Relaxed structures from a DFT study of In on Ga's site at the threading edge (a-type) dislocation in GaN (P63mc)

They can include metastable forms and reference structures, such as a clean host or a free molecule. Learned potentials proposed many of the starting structures, and made any amorphous part.

The defect in the dipole's cell (Ga339InN340), relaxed in r2SCAN:
680
Lattice="27.1075 0 -0.0001 1.6682 27.6389 -0.0003 0 0 10.3674" pbc="T T T"
Ga 19.482 0.196 0
Ga 22.838 0.234 0
Ga 16.123 0.287 0
Ga 26.233 0.381 0
Ga 12.725 0.489 0.001
Ga 2.532 0.561 0
Ga 5.939 0.7 -0.001
Ga 9.317 0.673 -0.001
Ga 10.728 17.344 -0.001
Ga 23.86 19.728 -0.001
Ga 18.464 19.751 0.002
Ga 26.863 19.941 0
Ga 15.464 19.964 0.002
Ga 2.851 20.087 0
Ga 21.129 22.328 0.041
Ga 24.713 22.53 0.002
Ga 17.574 22.566 0.003
Ga 19.439 25.136 0.005
Ga 22.845 25.11 0.005
Ga 16.017 25.347 0.002
Ga 26.274 25.283 0.002
Ga 2.569 25.46 -0.001
Ga 5.931 25.608 0
Ga 12.638 25.551 0.001
Ga 21.169 19.182 0.126
N 18.026 8.426 1.946
N 21.158 8.381 1.946
N 24.296 8.431 1.945
N 14.93 8.562 1.946
N 27.402 8.573 1.944
N 3.317 8.797 1.935
N 11.912 8.776 1.938
N 6.133 9.194 1.886
N 9.094 9.172 1.889
N 19.626 11.174 1.937
N 22.693 11.173 1.937
N 16.586 11.306 1.939
N 25.738 11.304 1.937
N 1.624 11.535 1.936
N 13.597 11.526 1.938
N 4.559 11.826 1.921
N 10.666 11.814 1.923
N 7.617 11.939 1.917
N 21.159 13.918 1.926
N 18.144 14.031 1.93
N 24.177 14.02 1.929
N 15.176 14.286 1.938
N 27.147 14.281 1.936
N 3.018 14.523 1.933
N 12.202 14.516 1.936
N 6.069 14.653 1.932
N 9.157 14.655 1.931
N 19.676 16.714 1.914
N 22.645 16.696 1.911
N 16.754 17.039 1.936
N 25.566 17.02 1.934
N 1.453 17.244 1.938
N 13.762 17.253 1.938
N 4.51 17.383 1.937
N 7.61 17.432 1.943
N 10.712 17.389 1.943
N 21.169 19.48 1.919
N 18.424 19.779 1.932
N 23.898 19.755 1.928
N 15.429 19.977 1.942
N 26.888 19.951 1.938
N 2.875 20.089 1.944
N 12.336 20.105 1.946
N 6.028 20.164 1.947
N 19.482 0.172 1.967
N 22.835 0.205 1.966
N 16.126 0.259 1.968
N 26.232 0.346 1.963
N 2.533 0.522 1.964
N 12.727 0.453 1.967
N 9.318 0.646 1.971
N 5.94 0.673 1.97
N 17.841 2.919 1.962
N 21.154 2.891 1.961
N 24.482 2.949 1.96
N 14.501 3.035 1.964
N 0.747 3.086 1.962
N 11.098 3.235 1.969
N 4.167 3.273 1.967
N 7.635 3.446 1.981
N 19.528 5.626 1.956
N 22.787 5.633 1.955
N 16.266 5.698 1.958
N 26.067 5.717 1.956
N 12.963 5.848 1.963
N 2.285 5.877 1.96
N 5.703 6.149 1.972
N 9.56 6.12 1.974
N 21.133 22.316 2.001
N 17.569 22.541 1.968
N 24.719 22.504 1.966
N 14.192 22.748 1.958
N 28.113 22.699 1.956
N 4.325 22.834 1.954
N 7.614 22.898 1.957
N 10.891 22.87 1.959
N 19.442 25.112 1.976
N 22.843 25.086 1.975
N 26.274 25.249 1.965
N 16.018 25.316 1.967
N 2.57 25.427 1.961
N 12.631 25.513 1.965
N 5.937 25.569 1.962
N 9.281 25.601 1.962
N 9.192 20.176 2.105
Ga 19.491 2.023 2.592
Ga 16.15 2.109 2.592
Ga 22.827 2.052 2.591
Ga 26.196 2.183 2.592
Ga 12.764 2.299 2.595
Ga 2.492 2.361 2.594
Ga 5.926 2.532 2.597
Ga 9.336 2.507 2.598
Ga 21.158 4.732 2.59
Ga 17.88 4.762 2.591
Ga 24.445 4.789 2.59
Ga 0.66 4.92 2.59
Ga 14.58 4.877 2.591
Ga 4.054 5.111 2.595
Ga 11.205 5.076 2.596
Ga 7.644 5.312 2.634
Ga 16.431 7.536 2.592
Ga 19.577 7.465 2.591
Ga 22.742 7.471 2.591
Ga 25.898 7.553 2.591
Ga 1.899 7.699 2.592
Ga 13.332 7.675 2.593
Ga 4.91 7.91 2.591
Ga 10.319 7.887 2.593
Ga 21.159 10.213 2.59
Ga 18.068 10.261 2.591
Ga 24.253 10.264 2.591
Ga 15.021 10.402 2.591
Ga 27.308 10.411 2.59
Ga 3.194 10.636 2.586
Ga 12.03 10.62 2.587
Ga 6.112 10.982 2.585
Ga 9.113 10.967 2.587
Ga 19.623 12.995 2.588
Ga 22.694 12.993 2.587
Ga 16.59 13.138 2.588
Ga 25.734 13.134 2.587
Ga 1.605 13.378 2.585
Ga 13.616 13.372 2.587
Ga 4.576 13.637 2.588
Ga 10.644 13.628 2.589
Ga 7.614 13.739 2.588
Ga 21.156 15.72 2.581
Ga 24.192 15.835 2.582
Ga 18.128 15.85 2.583
Ga 15.189 16.132 2.586
Ga 27.135 16.123 2.585
Ga 12.202 16.346 2.589
Ga 3.019 16.35 2.588
Ga 6.069 16.473 2.588
Ga 9.151 16.476 2.587
Ga 19.713 18.522 2.568
Ga 22.61 18.499 2.566
Ga 16.857 18.885 2.589
Ga 25.462 18.861 2.586
Ga 1.368 19.078 2.589
Ga 13.846 19.09 2.588
Ga 4.468 19.212 2.586
Ga 10.764 19.209 2.628
Ga 7.595 19.251 2.628
Ga 19.219 21.496 2.578
Ga 23.064 21.46 2.577
Ga 15.807 21.784 2.581
Ga 26.489 21.75 2.579
Ga 2.705 21.912 2.584
Ga 12.505 21.935 2.582
Ga 5.984 21.998 2.583
Ga 9.243 22.028 2.628
Ga 21.139 24.184 2.59
Ga 24.602 24.333 2.588
Ga 17.68 24.375 2.589
Ga 28.019 24.525 2.588
Ga 14.278 24.583 2.589
Ga 4.284 24.668 2.588
Ga 7.614 24.738 2.588
Ga 10.936 24.71 2.589
Ga 22.83 26.947 2.591
Ga 19.459 26.974 2.591
Ga 26.231 27.087 2.591
Ga 16.056 27.16 2.592
Ga 2.532 27.261 2.591
Ga 5.929 27.413 2.592
Ga 9.291 27.449 2.592
Ga 12.656 27.36 2.593
Ga 7.607 8.455 2.717
N 21.159 4.748 4.548
N 17.883 4.776 4.549
N 24.443 4.807 4.547
N 0.653 4.943 4.549
N 16.439 7.532 4.537
N 19.579 7.466 4.538
N 22.741 7.473 4.538
N 25.89 7.552 4.535
N 1.879 7.688 4.53
N 13.35 7.662 4.533
N 4.873 7.884 4.52
N 10.353 7.86 4.523
N 7.605 8.158 4.509
N 18.063 10.248 4.532
N 21.159 10.205 4.532
N 24.258 10.254 4.531
N 15.014 10.382 4.532
N 27.315 10.394 4.53
N 3.203 10.617 4.526
N 12.021 10.598 4.528
N 6.126 10.94 4.503
N 9.097 10.922 4.505
N 19.615 12.979 4.524
N 22.701 12.978 4.524
N 16.573 13.115 4.527
N 25.751 13.113 4.525
N 13.6 13.348 4.53
N 1.621 13.356 4.528
N 4.591 13.614 4.52
N 10.629 13.604 4.522
N 7.613 13.717 4.517
N 21.155 15.695 4.509
N 18.108 15.821 4.515
N 24.212 15.807 4.513
N 15.178 16.108 4.53
N 27.145 16.101 4.528
N 3.03 16.332 4.529
N 12.192 16.327 4.529
N 6.073 16.46 4.526
N 9.146 16.459 4.525
N 22.639 18.442 4.478
N 19.68 18.464 4.482
N 25.453 18.84 4.526
N 16.865 18.861 4.53
N 1.364 19.065 4.535
N 13.85 19.075 4.535
N 4.467 19.206 4.534
N 2.7 21.924 4.548
N 12.512 21.945 4.545
N 5.981 22.01 4.542
N 19.491 2.044 4.556
N 16.149 2.133 4.556
N 22.828 2.077 4.554
N 26.197 2.215 4.553
N 12.76 2.329 4.559
N 2.493 2.394 4.557
N 9.333 2.531 4.568
N 5.927 2.557 4.567
N 14.585 4.894 4.551
N 4.049 5.137 4.558
N 11.208 5.1 4.56
N 7.64 5.324 4.593
N 10.757 19.206 4.572
N 7.602 19.251 4.571
N 19.216 21.519 4.565
N 23.067 21.489 4.563
N 15.814 21.792 4.554
N 26.483 21.762 4.552
N 9.245 22.029 4.582
N 21.138 24.195 4.573
N 17.678 24.407 4.56
N 24.602 24.368 4.558
N 14.277 24.608 4.555
N 28.019 24.556 4.553
N 4.285 24.694 4.552
N 10.935 24.73 4.551
N 7.615 24.758 4.55
N 19.457 26.996 4.562
N 22.83 26.97 4.561
N 26.234 27.121 4.556
N 16.052 27.192 4.559
N 2.535 27.297 4.555
N 5.933 27.441 4.558
N 12.651 27.388 4.559
N 9.29 27.472 4.559
Ga 19.482 0.196 5.184
Ga 22.838 0.233 5.184
Ga 16.122 0.287 5.184
Ga 26.234 0.381 5.183
Ga 12.722 0.484 5.184
Ga 2.535 0.556 5.183
Ga 5.941 0.696 5.183
Ga 9.316 0.669 5.184
Ga 17.841 2.939 5.182
Ga 21.155 2.911 5.182
Ga 24.484 2.974 5.181
Ga 0.747 3.116 5.181
Ga 14.5 3.06 5.181
Ga 4.167 3.307 5.18
Ga 11.096 3.266 5.181
Ga 7.634 3.457 5.183
Ga 19.53 5.635 5.18
Ga 22.786 5.643 5.179
Ga 16.27 5.706 5.178
Ga 26.063 5.729 5.176
Ga 2.278 5.889 5.171
Ga 12.97 5.857 5.173
Ga 9.557 6.144 5.17
Ga 5.705 6.179 5.169
Ga 18.026 8.419 5.182
Ga 21.159 8.377 5.181
Ga 24.296 8.425 5.18
Ga 14.934 8.546 5.182
Ga 27.398 8.56 5.18
Ga 3.308 8.776 5.178
Ga 11.92 8.753 5.18
Ga 6.163 9.138 5.157
Ga 9.061 9.115 5.16
Ga 19.621 11.16 5.182
Ga 22.697 11.159 5.181
Ga 16.575 11.286 5.181
Ga 25.749 11.286 5.18
Ga 1.634 11.514 5.177
Ga 13.586 11.503 5.179
Ga 4.578 11.799 5.173
Ga 10.646 11.785 5.175
Ga 7.616 11.915 5.173
Ga 21.158 13.896 5.18
Ga 18.129 14.007 5.181
Ga 24.192 13.997 5.18
Ga 15.16 14.262 5.178
Ga 27.164 14.258 5.177
Ga 3.035 14.502 5.178
Ga 12.185 14.494 5.179
Ga 6.075 14.639 5.178
Ga 9.149 14.639 5.179
Ga 19.66 16.669 5.178
Ga 22.659 16.654 5.177
Ga 16.745 17.016 5.179
Ga 25.575 17 5.177
Ga 1.46 17.226 5.181
Ga 13.754 17.234 5.183
Ga 4.515 17.373 5.182
Ga 7.609 17.411 5.184
Ga 10.706 17.364 5.185
Ga 23.861 19.728 5.183
Ga 18.457 19.751 5.185
Ga 26.868 19.94 5.183
Ga 15.447 19.963 5.184
Ga 2.867 20.086 5.181
Ga 12.356 20.107 5.186
Ga 6.015 20.172 5.184
Ga 9.195 20.175 5.193
Ga 21.129 22.328 5.225
Ga 24.714 22.529 5.186
Ga 17.572 22.565 5.187
Ga 28.107 22.721 5.181
Ga 14.198 22.766 5.182
Ga 4.322 22.854 5.181
Ga 7.603 22.919 5.184
Ga 10.905 22.89 5.184
Ga 19.439 25.135 5.189
Ga 22.845 25.11 5.189
Ga 16.015 25.345 5.186
Ga 26.275 25.282 5.185
Ga 2.571 25.459 5.183
Ga 12.629 25.538 5.183
Ga 5.94 25.594 5.182
Ga 9.282 25.621 5.183
Ga 21.166 19.182 5.309
N 22.835 0.205 7.15
N 26.231 0.346 7.147
N 2.532 0.523 7.147
N 17.841 2.919 7.145
N 21.154 2.891 7.144
N 24.482 2.949 7.144
N 14.502 3.036 7.147
N 0.747 3.086 7.145
N 19.528 5.626 7.139
N 22.787 5.633 7.139
N 16.266 5.698 7.141
N 26.067 5.717 7.14
N 12.964 5.848 7.146
N 2.285 5.877 7.144
N 18.026 8.427 7.13
N 21.158 8.381 7.13
N 24.296 8.431 7.129
N 14.93 8.561 7.129
N 27.402 8.573 7.127
N 3.316 8.796 7.118
N 11.913 8.775 7.122
N 6.133 9.193 7.069
N 9.094 9.172 7.073
N 19.626 11.174 7.121
N 22.693 11.173 7.121
N 16.586 11.306 7.123
N 25.738 11.304 7.121
N 1.624 11.535 7.12
N 13.598 11.526 7.122
N 4.558 11.826 7.104
N 10.666 11.813 7.107
N 7.617 11.938 7.101
N 21.159 13.918 7.109
N 18.144 14.031 7.114
N 24.177 14.02 7.112
N 15.177 14.286 7.121
N 27.147 14.281 7.119
N 3.018 14.523 7.116
N 12.203 14.515 7.117
N 6.068 14.652 7.113
N 9.157 14.653 7.117
N 19.676 16.714 7.097
N 22.645 16.696 7.095
N 16.754 17.039 7.12
N 25.566 17.02 7.117
N 1.453 17.244 7.121
N 13.761 17.254 7.124
N 4.511 17.384 7.123
N 7.61 17.414 7.118
N 10.711 17.371 7.118
N 21.169 19.48 7.101
N 18.425 19.779 7.115
N 23.898 19.755 7.112
N 15.431 19.977 7.123
N 26.887 19.951 7.121
N 2.873 20.089 7.125
N 12.352 20.113 7.124
N 6.013 20.173 7.124
N 24.719 22.504 7.149
N 14.194 22.749 7.143
N 28.112 22.699 7.14
N 4.323 22.836 7.139
N 7.598 22.906 7.134
N 10.907 22.877 7.135
N 26.273 25.249 7.149
N 2.569 25.428 7.144
N 12.632 25.515 7.146
N 5.936 25.571 7.144
N 9.281 25.6 7.148
N 19.483 0.172 7.151
N 16.127 0.26 7.151
N 12.727 0.454 7.15
N 9.318 0.647 7.154
N 5.94 0.673 7.153
N 11.098 3.235 7.152
N 4.167 3.273 7.151
N 7.635 3.446 7.165
N 5.703 6.149 7.155
N 9.56 6.12 7.157
N 9.192 20.176 7.157
N 21.133 22.317 7.184
N 17.57 22.541 7.152
N 19.442 25.112 7.159
N 22.843 25.086 7.159
N 16.019 25.316 7.151
Ga 22.61 18.499 7.749
Ga 7.586 19.246 7.744
Ga 10.771 19.203 7.745
Ga 9.243 22.041 7.741
Ga 19.491 2.023 7.775
Ga 16.15 2.109 7.776
Ga 22.827 2.052 7.775
Ga 26.196 2.184 7.775
Ga 12.764 2.299 7.778
Ga 2.492 2.362 7.778
Ga 5.926 2.533 7.781
Ga 9.336 2.508 7.781
Ga 21.158 4.732 7.774
Ga 17.88 4.762 7.774
Ga 24.445 4.789 7.774
Ga 0.659 4.92 7.774
Ga 14.58 4.877 7.775
Ga 4.054 5.111 7.778
Ga 11.205 5.076 7.78
Ga 7.644 5.312 7.818
Ga 16.431 7.536 7.776
Ga 19.577 7.465 7.775
Ga 22.742 7.471 7.775
Ga 25.898 7.553 7.775
Ga 1.899 7.699 7.775
Ga 13.332 7.675 7.777
Ga 4.91 7.91 7.775
Ga 10.319 7.887 7.777
Ga 21.159 10.213 7.774
Ga 18.069 10.261 7.775
Ga 24.253 10.264 7.774
Ga 15.022 10.402 7.775
Ga 27.308 10.411 7.773
Ga 3.194 10.636 7.769
Ga 12.03 10.619 7.771
Ga 6.112 10.981 7.769
Ga 9.113 10.966 7.77
Ga 19.623 12.995 7.771
Ga 22.694 12.993 7.771
Ga 16.59 13.138 7.772
Ga 25.734 13.134 7.771
Ga 1.605 13.378 7.769
Ga 13.616 13.371 7.769
Ga 4.575 13.636 7.77
Ga 10.646 13.627 7.772
Ga 7.613 13.737 7.771
Ga 21.156 15.72 7.765
Ga 24.192 15.835 7.766
Ga 18.129 15.85 7.767
Ga 15.19 16.132 7.77
Ga 27.134 16.123 7.769
Ga 3.019 16.35 7.771
Ga 12.203 16.342 7.774
Ga 6.068 16.469 7.774
Ga 9.151 16.472 7.776
Ga 19.714 18.522 7.752
Ga 16.859 18.885 7.772
Ga 25.461 18.861 7.77
Ga 1.367 19.078 7.771
Ga 13.85 19.091 7.775
Ga 4.464 19.213 7.772
Ga 19.22 21.495 7.761
Ga 23.064 21.459 7.76
Ga 15.809 21.783 7.764
Ga 26.488 21.75 7.762
Ga 2.703 21.912 7.767
Ga 12.509 21.937 7.771
Ga 5.98 22 7.772
Ga 21.139 24.184 7.774
Ga 24.601 24.333 7.772
Ga 17.681 24.376 7.772
Ga 28.019 24.526 7.771
Ga 14.279 24.584 7.772
Ga 4.283 24.67 7.771
Ga 7.61 24.741 7.774
Ga 10.94 24.713 7.774
Ga 22.83 26.947 7.775
Ga 19.459 26.974 7.775
Ga 26.231 27.087 7.775
Ga 16.057 27.161 7.775
Ga 2.532 27.262 7.775
Ga 5.928 27.414 7.775
Ga 9.291 27.45 7.775
Ga 12.657 27.361 7.775
Ga 7.607 8.455 7.9
N 19.492 2.044 9.739
N 16.149 2.134 9.74
N 22.828 2.077 9.738
N 26.196 2.216 9.737
N 12.763 2.332 9.743
N 2.491 2.398 9.741
N 21.159 4.748 9.732
N 17.883 4.776 9.733
N 24.443 4.807 9.731
N 0.652 4.944 9.732
N 14.586 4.895 9.735
N 4.048 5.138 9.742
N 11.209 5.101 9.744
N 16.439 7.531 9.721
N 19.58 7.466 9.722
N 22.741 7.473 9.722
N 25.889 7.552 9.719
N 1.879 7.688 9.714
N 13.351 7.662 9.717
N 4.873 7.883 9.704
N 10.353 7.859 9.707
N 7.605 8.157 9.692
N 18.064 10.248 9.716
N 21.159 10.205 9.716
N 24.258 10.253 9.715
N 15.015 10.38 9.715
N 27.314 10.393 9.713
N 3.201 10.614 9.709
N 12.021 10.597 9.712
N 6.126 10.938 9.686
N 9.097 10.92 9.689
N 19.616 12.979 9.708
N 22.701 12.977 9.707
N 16.575 13.114 9.71
N 25.75 13.112 9.709
N 13.604 13.341 9.713
N 1.619 13.354 9.711
N 4.585 13.606 9.703
N 10.63 13.6 9.706
N 7.612 13.714 9.701
N 21.156 15.695 9.693
N 18.111 15.82 9.698
N 24.211 15.807 9.696
N 15.185 16.105 9.713
N 27.142 16.1 9.711
N 3.023 16.329 9.712
N 12.207 16.304 9.714
N 6.056 16.436 9.712
N 9.146 16.459 9.718
N 22.64 18.441 9.661
N 19.685 18.463 9.665
N 25.45 18.84 9.709
N 16.876 18.86 9.713
N 1.354 19.064 9.718
N 10.873 19.132 9.672
N 13.881 19.071 9.721
N 4.437 19.203 9.72
N 7.482 19.18 9.671
N 19.218 21.52 9.749
N 23.066 21.489 9.747
N 15.817 21.794 9.738
N 26.481 21.763 9.735
N 2.698 21.925 9.731
N 12.511 21.945 9.737
N 5.983 22.009 9.734
N 9.248 22.182 9.679
N 17.68 24.408 9.744
N 24.601 24.368 9.742
N 14.279 24.611 9.739
N 28.018 24.557 9.736
N 4.283 24.696 9.735
N 7.602 24.789 9.735
N 10.95 24.76 9.737
N 19.458 26.997 9.746
N 22.83 26.97 9.745
N 26.233 27.122 9.739
N 16.053 27.193 9.742
N 2.534 27.298 9.738
N 12.656 27.398 9.742
N 5.927 27.451 9.741
N 9.291 27.481 9.742
N 9.333 2.534 9.752
N 5.927 2.56 9.751
N 7.64 5.324 9.776
N 21.138 24.195 9.757
Ga 6.163 9.136 10.341
Ga 9.061 9.114 10.343
Ga 17.842 2.939 10.366
Ga 21.155 2.911 10.365
Ga 24.483 2.975 10.364
Ga 0.746 3.118 10.364
Ga 14.501 3.062 10.365
Ga 4.167 3.308 10.364
Ga 11.097 3.267 10.365
Ga 7.634 3.458 10.366
Ga 19.53 5.635 10.363
Ga 22.786 5.644 10.363
Ga 16.271 5.706 10.362
Ga 26.062 5.73 10.36
Ga 2.278 5.889 10.355
Ga 12.97 5.857 10.357
Ga 9.557 6.143 10.354
Ga 5.705 6.179 10.352
Ga 18.027 8.419 10.365
Ga 21.159 8.377 10.365
Ga 24.296 8.425 10.364
Ga 14.934 8.545 10.366
Ga 27.398 8.56 10.364
Ga 3.307 8.774 10.362
Ga 11.92 8.752 10.364
Ga 19.622 11.16 10.365
Ga 22.697 11.159 10.365
Ga 16.576 11.286 10.365
Ga 25.748 11.286 10.364
Ga 1.633 11.513 10.361
Ga 13.588 11.499 10.363
Ga 4.576 11.794 10.358
Ga 10.645 11.782 10.358
Ga 7.616 11.912 10.356
Ga 21.159 13.896 10.364
Ga 18.13 14.006 10.364
Ga 24.192 13.996 10.364
Ga 15.162 14.26 10.361
Ga 27.162 14.258 10.361
Ga 3.032 14.499 10.362
Ga 12.191 14.482 10.365
Ga 6.068 14.625 10.363
Ga 9.149 14.634 10.362
Ga 19.662 16.669 10.362
Ga 22.659 16.654 10.361
Ga 16.749 17.017 10.362
Ga 25.573 17 10.361
Ga 1.456 17.226 10.365
Ga 13.762 17.23 10.364
Ga 4.508 17.368 10.363
Ga 7.586 17.391 10.365
Ga 12.384 20.094 10.366
Ga 5.985 20.161 10.364
In 9.191 20.188 10.363
Ga 28.105 22.723 10.365
Ga 14.201 22.768 10.365
Ga 4.32 22.855 10.364
Ga 10.912 22.924 10.365
Ga 7.598 22.954 10.364
Ga 9.282 25.631 10.364
